Simulation summary

The reaction N-H* + Ru(EtCp)2 → N-Ru(EtCp)* + EtCpH (Ru(EtCp)2 = bis(ethylcyclopentadienyl)ruthenium) at a full inhibitor layer of acetic acid (bound by AcOH + NH2* → C2H3O2* + NH3; 4.3 per nm²) on amorphous Si3N4 with 4.3 NH2 and 4.3 NH per 100 Å² of surface (A = 1.16 nm², P = 10 Pa) was studied in transition-state theory on ωB97M-V//r2SCAN+rVV10 (remark: not checked against measurements; a spectator ligand has slipped on or left its metal; its edge-sharing tetrahedra may be unusually reactive; one patch of a glass that a learned potential made; the slab has a lower form; with estimated vibrations), where its Arrhenius activation energy at 250 °C, relative to the adsorbed state equals 3.34 eV, its log k (base 10, k in s⁻¹) for the surface reaction from the adsorbed state at 250 °C equals -19.2, its log kb (base 10, backward reaction, s⁻¹) at 250 °C equals 4.6 and its log10 of the reaction probability per impingement at T = 250 °C equals -29.0. The reaction HfCl4 → HfCl3* + Cl* at a full inhibitor layer of acetic acid (bound by AcOH → C2H3O2* + ½ H2; 6.7 per nm²) on bare Cu(111) (1.48 nm² cell, gas at 10 Pa) was studied in transition-state theory on optB88-vdW//r2SCAN+rVV10 (remark: not checked against measurements; from a constrained structure, not a true saddle; the inhibitors move aside, over an unknown barrier; the top may be a constrained point on the way into the layer; with estimated vibrations), where its Arrhenius activation energy at 250 °C, relative to the adsorbed state equals 0.42 eV, its log k (base 10, k in s⁻¹) for the surface reaction from the adsorbed state at 250 °C equals 9.5, its log kb (base 10, backward reaction, s⁻¹) at 250 °C equals 0.6 and its log10 of the reaction probability per impingement at T = 250 °C equals -0.1. Within transition-state theory on ωB97M-V//r2SCAN+rVV10, the reaction O-H* + SiHCl3 → O-SiHCl2* + HCl on amorphous SiO2 with 4.1×10¹⁴ OH/cm² (A = 1.45 nm², P = 10 Pa) (remark: r2SCAN+rVV10 missed its lab check on sticking probabilities; one patch of a glass that a learned potential made; the adsorbed and transition states count from slightly different forms of the surface; the reference surface relaxed to a lower form; the slab has a lower form) is found to have an Arrhenius activation energy at 250 °C, relative to the adsorbed state of 0.79 eV and a log k (base 10, k in s⁻¹) for the surface reaction from the adsorbed state at 250 °C of 2.6. The reaction [C4H4N]* + MoO2Cl2 → Cl* + [C4H4N]MoO2Cl* at a full inhibitor layer of pyrrole (bound by pyrrole → C4H4N* + ½ H2; 3.9 per nm²) on bare TiN(100) slab (A = 1.78 nm², P = 10 Pa) was studied in transition-state theory on r2SCAN+rVV10 (remark: not checked against measurements; its electronic state is in doubt; other bonds change too; with estimated vibrations), where its Arrhenius activation energy at 400 °C, relative to the adsorbed state equals 1.00 eV, its log10 of the pre-exponential factor for the reaction from the adsorbed state in s⁻¹ at 400 °C equals 13.2, its log k (base 10, k in s⁻¹) for the surface reaction from the adsorbed state at 400 °C equals 5.7, its log kb (base 10, backward reaction, s⁻¹) at 400 °C equals 9.3 and its log10 of the site-normalised forward rate (s⁻¹) at 400 °C, reverse step neglected equals 4.1. The reaction WF5* + H2 → WHF4* + HF on a-Al2O3 (7.2 OH/nm²) bearing O-WF5* from O-H* + WF6 → O-WF5* + HF (A = 1.11 nm², P = 10 Pa) was studied in transition-state theory on optB88-vdW//r2SCAN+rVV10 (remark: not checked against measurements; one patch of a glass that a learned potential made; the precursor's own reaction is doubtful; the slab has a lower form), where its Arrhenius activation energy at 250 °C, relative to the adsorbed state equals 1.77 eV, its log k (base 10, k in s⁻¹) for the surface reaction from the adsorbed state at 250 °C equals -6.1, its log kb (base 10, backward reaction, s⁻¹) at 250 °C equals 5.4, its Arrhenius activation energy for product desorption into the gas phase at 250 °C equals 0.76 eV, its log10 k_des (k_des in s⁻¹) for the gaseous product at 250 °C equals 8.5 and its log10 of the reaction probability per impingement at T = 250 °C equals -19.3. The reaction Mo(cht)(CO)3 → C10H7MoO3* + H* (by C-H scission; Mo(cht)(CO)3 = tricarbonyl(cycloheptatriene)molybdenum) at a full inhibitor layer of (dimethylamino)trimethylsilane (bound by SiMe3(NMe2) → SiC5H14N* + ½ H2; 2.0 per nm²) on bare W(110) (1.48 nm² cell, gas at 10 Pa) was studied in transition-state theory on optB88-vdW//r2SCAN+rVV10 (remark: not checked against measurements; the inhibitors move aside, over an unknown barrier; with estimated vibrations), where its Arrhenius activation energy at 250 °C, relative to the adsorbed state equals 1.37 eV, its log k (base 10, k in s⁻¹) for the surface reaction from the adsorbed state at 250 °C equals -3.8, its log kb (base 10, backward reaction, s⁻¹) at 250 °C equals 3.2 and its log10 of the reaction probability per impingement at T = 250 °C equals -15.1. Within transition-state theory on HSE06-D3(BJ)//r2SCAN+rVV10, the reaction Hf(NMe2)4 → HfC8H24N4(H)* (in which the surface's O-H bond parts, with what it took from the surface in brackets; Hf(NMe2)4 = tetrakis(dimethylamido)hafnium) at a full inhibitor layer of acetylacetone (enol) (bound by Hacac + OH* → C5H7O2* + H2O; 3.3 per nm²) on amorphous HfO2 with 6.7×10¹⁴ OH/cm² (A = 1.19 nm², P = 10 Pa) (remark: not checked against measurements; one patch of a glass that a learned potential made; with estimated vibrations) is found to have an Arrhenius activation energy at 250 °C, relative to the adsorbed state of 1.07 eV, a log k (base 10, k in s⁻¹) for the surface reaction from the adsorbed state at 250 °C of -1.6, a log kb (base 10, backward reaction, s⁻¹) at 250 °C of 8.4 and a log10 of the site-normalised forward rate (s⁻¹) at 250 °C, reverse step neglected of -9.9. The reaction Ru(tmm)(CO)3 → C7H5O3Ru* + H* (by C-H scission; Ru(tmm)(CO)3 = tricarbonyl(trimethylenemethane)ruthenium) at a full inhibitor layer of butylamine (bound by BuNH2 → C4H10N* + ½ H2; 2.5 per nm²) on bare (0001) face of ruthenium (A = 1.57 nm², P = 10 Pa) was studied in transition-state theory on rev-vdW-DF2//r2SCAN+rVV10 (remark: not checked against measurements; the inhibitors move aside, over an unknown barrier; with estimated vibrations), where its Arrhenius activation energy at 250 °C, relative to the adsorbed state equals 0.38 eV, its log k (base 10, k in s⁻¹) for the surface reaction from the adsorbed state at 250 °C equals 8.8, its log kb (base 10, backward reaction, s⁻¹) at 250 °C equals 9.0 and its log10 of the reaction probability per impingement at T = 250 °C equals -4.8. Within transition-state theory on optB88-vdW//r2SCAN+rVV10, the reaction O-H* + Ru(EtCp)2 → O-Ru(EtCp)* + EtCpH (Ru(EtCp)2 = bis(ethylcyclopentadienyl)ruthenium) on 4H-SiC(0001), with one OH on each top Si atom (0.98 nm² cell, gas at 10 Pa) (remark: r2SCAN+rVV10 missed its lab check on sticking probabilities; a higher saddle may lie on the way; crowded by its periodic images; on the hexagonally stacked one of this polytype's two terraces; the saddle covers only part of the step) is found to have an Arrhenius activation energy at 250 °C, relative to the adsorbed state of 2.66 eV, a log k (base 10, k in s⁻¹) for the surface reaction from the adsorbed state at 250 °C of -14.2, a log kb (base 10, backward reaction, s⁻¹) at 250 °C of 11.0 and a log10 of the reaction probability per impingement at T = 250 °C of -22.9. Within transition-state theory on rev-vdW-DF2//r2SCAN+rVV10, the reaction [C6H6N]* + MoO2Cl2 → Cl* + [C6H6N]MoO2Cl at a full inhibitor layer of aniline (bound by aniline + OH* → C6H6N* + H2O; 4.3 per nm²), less one molecule per cell, on amorphous InGaZnO4 with 6.9×10¹⁴ OH/cm² (A = 1.16 nm², P = 10 Pa) (remark: not checked against measurements; an unconfirmed saddle; one patch of a glass that a learned potential made; the slab has a lower form; with estimated vibrations) is found to have an Arrhenius activation energy at 400 °C, relative to the adsorbed state of 0.91 eV, a log k (base 10, k in s⁻¹) for the surface reaction from the adsorbed state at 400 °C of 6.4 and a log10 of the reaction probability per impingement at T = 400 °C of -5.7. Within transition-state theory on r2SCAN+rVV10, the reaction O-H* + Ru(EtCp)2 → O-Ru(EtCp)* + EtCpH (Ru(EtCp)2 = bis(ethylcyclopentadienyl)ruthenium) at a full inhibitor layer of pyridine (bound by pyridine + H* → C5H6N*; 1.4 per nm²) on amorphous TiO2 with 4.1 OH per nm² (1.46 nm² cell, gas at 10 Pa) (remark: not checked against measurements; one patch of a glass that a learned potential made; the reference layer relaxed to a lower form; with estimated vibrations) is found to have an Arrhenius activation energy at 250 °C, relative to the adsorbed state of 2.29 eV, a log10 of the pre-exponential factor for the reaction from the adsorbed state in s⁻¹ at 250 °C of 12.7, a log k (base 10, k in s⁻¹) for the surface reaction from the adsorbed state at 250 °C of -9.3, a log kb (base 10, backward reaction, s⁻¹) at 250 °C of 6.3, an Arrhenius activation energy for product desorption into the gas phase at 250 °C of 0.79 eV and a log10 of the product desorption prefactor in s⁻¹ (250 °C) of 18.3.